1. Ag1 Sn1 Ti1 in No. 216, on the lattice of ScAgSn: rev-vdW-DF2 magnetization M 0.3 μ_B/atom
2. Sc2MnNiAu8 in I4/mmm: PBEsol magnetization M 0.3 μ_B/atom